Simulation summary

bare IrO$_{2}$(110) surface, etch step CH3F(g) → CH3 (on 1 O) + F (on 1 Ir) (CH3F breaking its C-F bond), 1.20 nm² cell by r2SCAN+rVV10 -> zero-point correction to the adsorption energy before reaction 0.07 eV, zero-point correction to the reaction energy (from the separated reactants to the product) 0.09 eV
cobalt at the Σ13 (431)[$\bar{1}$11] symmetric tilt boundary of face-centered cubic Cu, most stable site, one solute atom per 0.98 nm² by DFT (r2SCAN) -> shortest Co-Cu distance from the solute 2.44 Å, Bader charge of the Co solute 0.25 e, Hirshfeld magnetic moment of the Co solute 1.93 μB, Voronoi volume of the Co solute 12.9 Å³
a-SiO$_{2}$ surface at a coverage of 4.1 OH/nm², band of the bend of CH bonded to two C and Hf (mixed with the C-C stretch of CH bonded to two C and Hf; the 3rd highest in wavenumber of 6 such; 2 modes per cell) at the reacting site after the step O-H* + O-Hf(C5H5)(NMe2)2* → (O)2Hf(C5H5)(NMe2)* + HNMe2 (earlier: HfCp(NMe2)3 binds at O-H and loses NMe2 as HNMe2), 1.5 nm² cell by DFT-PBEsol (remark: not checked against measurements; one small patch, and a learned potential made the glass; the product may have lower forms) -> infrared intensity (per cell, field normal to the surface) 3.2 km/mol
TiBr$_{4}$ + SiCl$_{2}$ → Ti(SiBrCl$_{2}$)Br$_{3}$ (insertion, gas phase) by ωB97X-D3(BJ) -> transition-state entropy at 298 K and 1 bar (relative to the separated reactants, singlet path) -163.3 J/(mol K), zero-point contribution to the transition-state enthalpy (relative to the separated reactants, singlet path) 1.9 kJ/mol
Si$_{0.5}$Ge$_{0.5}$(100)-(2×1):Cl surface with one Cl bonded to each dimer atom, one impact of a neutral 25 eV Ar atom, incident along the normal, on a line that passes 1.58 Å from Cl 1.9 Å above the top and 1.82 Å from Si 2.5 Å below the top, slab at 0 K, depths below the host's highest atom, negative above it by r2SCAN molecular dynamics (remark: the total energy wasn't well conserved; one trajectory, not a mean) -> gain in potential energy (at 1.2 fs) -0.02 eV, gain in potential energy (at 7.1 fs) 0.04 eV, gain in potential energy (at 13 fs) 0.64 eV, gain in potential energy (at 19.1 fs) 3.14 eV, gain in potential energy (at 24.4 fs) 6.20 eV, gain in potential energy (at 25.8 fs) 6.66 eV
Cl solute atom at the [1$\bar{1}$0]-axis Σ3 symmetric tilt CSL boundary on the (111) plane of bcc Mo, most stable site, one solute atom per 0.69 nm² by DFT (r2SCAN) -> shortest Cl-Mo distance from the solute 2.35 Å, Bader charge of the Cl solute -0.93 e, Voronoi volume of the Cl solute 14.7 Å³
wurtzite aluminum nitride (space group P6$_{3}$mc, No. 186), tin replacing aluminum, net spin 1 μB at charge 0 and 0 μB at charge -1 by hybrid DFT (HSE06) (remark: one charge is never the lowest (negative U)) -> mass-weighted displacement ΔQ between the charge states (0/-1) 3.56 amu^½ Å, largest displacement of an atom between the charge states (0/-1) 0.61 Å
gas-phase electron-impact dissociative ionization e + VOBr$_{2}$ → VOBr⁺ + Br + 2e by CCSD(T)//ωB97X-D3(BJ) (remark: not checked against measurements; some of this molecule's thresholds have a large triples correction) -> thermochemical threshold energy at 0 K 12.17 eV
bare TiN(100), ZrCl4 adsorbed, 1.16 nm² cell, gas at 10 Pa by transition-state theory on r2SCAN+rVV10 (remark: not checked against measurements) -> log10 of the equilibrium fractional coverage by the intact molecule, ignoring reactions (250 °C) 0.0
gaseous TaCl2(NMe2), name: dichloro(dimethylamido)tantalum by binary-encounter-Bethe (BEB) theory on Hartree-Fock orbitals with an ωB97M-V threshold (remark: not checked against measurements; Hartree-Fock's electronic state may differ from DFT's; a ground state's spin is unsure; spin-contaminated) -> total electron-impact ionization cross section at 50 eV 17.9 Å², total electron-impact ionization cross section at 70 eV 18.7 Å², total electron-impact ionization cross section at 100 eV 18.0 Å², total electron-impact ionization cross section at 200 eV 14.1 Å², total electron-impact ionization cross section at 500 eV 8.22 Å², total electron-impact ionization cross section at 1000 eV 4.96 Å²
Li2PtIn (space group F-43m) by RPBE -> lattice constant a 6.449 Å
gas-phase dissociative electron attachment e⁻ + Hdmpd → CH3CCHC(CH2)CH3⁻ + CH3, parent molecule: 2,4-dimethyl-1,3-pentadiene by ωB97M-V//ωB97X-D3(BJ) (remark: not checked against measurements) -> thermochemical threshold energy at 0 K 3.06 eV
reaction in water in which HF, acting with HCl, cleaves the Si–O bond of a Si(OSiH$_{3}$)$_{2}$(OH)-OSiH$_{3}$ cluster used to model SiO$_{2}$, 3 further explicit waters, etchant at 1 mol/L, its parts already together, associative path by r2SCAN-D4/SMD//B3LYP-D4 (remark: this method missed its lab check; in ωB97M-V/SMD it lies below a neighboring minimum, so is no barrier from that side) -> Gibbs energy of the second transition state relative to the separated reactants (H transfer, 25 °C) 39.1 kJ/mol
slab model of the monoclinic HfO$_{2}$ (100) surface (P21/c, free-standing, 4 cation layers), bare by LDA on r2SCAN+rVV10 geometries (remark: not checked against measurements) -> surface energy (mean of both faces) 2.03 J/m², energy relative to the bulk monoclinic (P21/c) phase 861.0 meV per cation, magnitude of the difference between its faces' vacuum levels 0.00 eV
aqueous cleavage of the Si-H bond of Si(BH3⁻)(SiH3)(OH)-H (a cluster model of silicon with boron) by F⁻, 3 further explicit waters, etchant at 1 mol/L, an alternative to the lowest path found, associative path by r2SCAN-D4/SMD//B3LYP-D4 (remark: this method missed its lab check; continuum solvation is poor at so high a charge) -> Gibbs energy barrier at 25 °C (largest rise from the reactants or any minimum reached first) 103.3 kJ/mol
cubic C (carbon) (space group Fd$\bar{3}$m, No. 227), substitutional chlorine, charge +2, spin 1/2, about C3v symmetry, nucleus: Cl with 4 C at 1.73 to 2.05 Å, part of the defect, 2.05 Å from the atom with the most spin by DD-PBE0 on HSE06 geometries (remark: the isotropic part lacks core polarization) -> isotropic ³⁵Cl hyperfine coupling a 70.8 MHz, axial ³⁵Cl hyperfine coupling b (A∥ = a + 2b) 27.4 MHz
amorphous indium-gallium oxide (1:1 In:Ga), O atom (of a hydroxyl; neighbours In at 2.18 Å (which has 6 O), In at 2.22 Å (6 O), In at 2.38 Å (7 O); H at 0.980 Å; 0.98 Å from the defect) at interstitial H (charge +1; as a hydroxyl; nearest metals In at 2.6 Å, In at 2.7 Å, In at 2.7 Å, In at 3.0 Å and Ga at 3.0 Å) by LAK ΔSCF on r2SCAN geometries (remark: a learned potential made the glass; includes a lasting rearrangement of the glass; without the cell's charged background, about 0.2 eV higher per unit of positive charge) -> core-level O 1s binding-energy shift (relative to its element's mean in the defect-free film) 1.85 eV
Si(111):H with one H per top Si, etch step (*Si)SiH2F → *SiH + SiHF(g) (SiHF leaving), 1.15 nm² cell by RPBE//r2SCAN+rVV10 (remark: r2SCAN+rVV10 missed its lab check on desorption) -> reaction energy (to the separated products) 1.92 eV
ZrO$_{2}$ in its polar orthorhombic Pca2₁ form with Ce replacing 12.5% of the cations, the dopants placed on neighbouring sites, stress-free, Zr28Ce4O64 cell, uniform polarization reversal with the polar and spacer layers swapping roles by HSE06 on r2SCAN+rVV10 geometries -> computed band gap (at the transition state) 4.00 eV
gaseous CoH(CO)2, name: dicarbonylhydridocobalt by ωB97M-V//ωB97X-D3(BJ) (remark: spin-contaminated) -> share of the orbital emptied by vertical ionization that lies outside the free atoms' occupied shells 4 %, root-mean-square radius of the orbital emptied by vertical ionization 1.6 Å
a-In-Ga-Zn-O (In:Ga:Zn = 4:1:1) containing an H_i defect, mean over sites by HISS + transition-state theory with r2SCAN prefactors (remark: a learned potential made the glass; not checked against measurements; in r2SCAN it would probably ionise first at some sites) -> log10 of the lowest-barrier hop's rate per second (charge -1, H moves among the metals, at 100 °C) 0.1, log10 of the lowest-barrier hop's rate per second (charge -1, H moves among the metals, at 250 °C) 3.8, log10 of the lowest-barrier hop's rate per second (charge -1, H moves among the metals, at 400 °C) 5.9
(0001) surface of ruthenium with every fcc hollow occupied by one hydrogen atom, reacted C2H2 (turned into C2H3 (with H from the slab, on Ru)), coverage 0.99 per nm² by r2SCAN on r2SCAN+rVV10 geometries (remark: other products may be lower) -> work function with the adsorbate 4.55 eV
O vacancy near the interface of a HfO$_{2}$ and SiO$_{2}$ bilayer on Si(110), HfO$_{2}$ outermost, 0.3 Å into the amorphous SiO2 from interface 1, the upper (110) face of Si against SiO2, total charge 0, reaction: Si-Si + H2 → Si-H + H-Si by HSE06 + transition-state theory with a kT/h prefactor (remark: one path at one site in one model; not checked against measurements) -> log10 of the zero-point-corrected forward rate per second (at 125 °C) -1.6, log10 of the zero-point-corrected forward rate per second (at 400 °C) 4.6, log10 of the zero-point-corrected reverse rate per second (at 125 °C) -16.2, log10 of the zero-point-corrected reverse rate per second (at 400 °C) -4.1
wurtzite ZnO with 8.33% Ca on the cation sublattice, (0001) film at +3% biaxial strain, one quasi-random Zn44Ca4O48 cell by r2SCAN+rVV10 (remark: the same calculation in HSE06 missed its lab check) -> computed band gap (counting any defect levels) 1.48 eV
amorphous indium-zinc oxide (1:3 In:Zn), O atom (bonded to 2 In and 2 Zn; 3.90 Å from the defect) (the lower in coupling of 2 such) at an O vacancy holding one H (charge -1; as H on metal; the missing O was bonded to 1 In and 3 Zn; nearest metals In at 1.4 Å, Zn at 1.8 Å, Zn at 2.1 Å, Zn at 2.7 Å and Zn at 3.3 Å) by LAK on r2SCAN geometries (remark: such values missed their lab check; a learned potential made the glass; it may ionize in a larger cell; metals trap two of the electrons, and in HSE06 such forms are almost never as stable as charge +1; the sign means little, as η is near 1) -> quadrupole coupling C_Q of ¹⁷O -2.40 MHz
gas-phase dipolar dissociation e⁻ + RhI → Rh⁺ + I⁻ + e⁻ by r2SCAN-D4//ωB97X-D3(BJ) (remark: not checked against measurements; an atom's spin-orbit lowering may be too small) -> thermochemical threshold energy at 0 K 7.38 eV
corundum (alumina), nitrogen replacing oxygen, charge +2, spin 1/2, about C1 symmetry, nucleus: Al with 6 O at 1.84 to 2.04 Å, 2.88 Å from the atom with the most spin by hybrid DFT (HSE06) -> quadrupole coupling eQVzz/h of ²⁷Al 6.28 MHz, field-gradient asymmetry η 0.44, net spin on the atom (in its Voronoi cell) 0.008 electrons, net s spin on the atom (in its PAW sphere) 0.002 electrons, net p spin on the atom (in its PAW sphere) 0.003 electrons, net d spin on the atom (in its PAW sphere) 0.002 electrons
amorphous TiO$_{2}$ with 4.1×10¹⁴ OH/cm², reaction butanal → C4H7O* + H* (as an enolate), 1.46 nm² cell, gas at 10 Pa by transition-state theory on r2SCAN+rVV10 (remark: this method missed its lab check on sticking probabilities; one patch of a glass that a learned potential made; with estimated vibrations) -> log10 of the prefactor of the reaction from the adsorbed state in s⁻¹ (250 °C) 12.1, log10 of the rate constant of the reaction from the adsorbed state in s⁻¹ (250 °C) 2.2
wurtzite zinc oxide (space group P6$_{3}$mc, No. 186), tellurium replacing oxygen, charge 0 by DFT (r2SCAN) (remark: such values missed their lab check) -> initial-state O 1s binding-energy shift from the perfect crystal (mean over 3 atoms 3.3 Å from the defect's centre) -0.12 eV, initial-state O 1s binding-energy shift from the perfect crystal (mean over 7 atoms 3.4 Å from the defect's centre) -0.02 eV, initial-state O 1s binding-energy shift from the perfect crystal (one atom 5.1 Å from the defect's centre) 0.15 eV
gaseous ReCl3 by ωB97M(2)//PBE0-D3(BJ) (remark: a ground state's spin is unsure) -> energy of the triplet relative to the quintet 7.4 kJ/mol, energy of the broken-symmetry singlet relative to the quintet 40.5 kJ/mol
clean (110)-oriented AlAs surface, reaction Mg (adatom) + Al (top layer) → Mg (top layer) + Al (adatom) (an adatom's exchange into the top layer), 1.36 nm² cell by r2SCAN+rVV10 (remark: its electronic state is in doubt) -> zero-point correction to the activation barrier 0.00 eV
shorted FeCAP made of (001)-oriented Pca21 Hf$_{0.5}$Zr$_{0.5}$O$_{2}$ and W(110) electrodes, 8 cation planes thick, ordered alloy, bcc W strained to fit the film, abrupt single-domain model, polarization counted from cubic fluorite, with W in place of all the outermost cations and 1 O added for each outermost cation at its top interface by RPBE on r2SCAN+rVV10 geometries (remark: not checked against measurements; such voltages were far off in lab checks, mostly with the wrong sign) -> built-in voltage (top electron barrier minus bottom, at zero displacement field) 0.03 V